According to revTPSS, ordered Hf0.5Ti0.5Si2 (space group F222, orthorhombic) (remark: doubtful: it includes the strain energy of another functional's geometry) has a formation energy of -0.66 eV/atom.

At the DFT-PBE level, SrBiO2I (space group Cmcm, orthorhombic) (+1% biaxial strain in the (010) plane) shows an energy relative to the unstrained cell of 1.565 meV/atom and a mean in-plane stress, positive in tension of 1.026 GPa.

According to GFN1-xTB (tight binding), NbW3Se8 (space group Pmm2) has a bulk modulus of 54 GPa.

At the DFT-PBE level, a two-dimensional crystal of TiTe2 (on the lattice of MoTe2) shows a work function of 4.52 eV.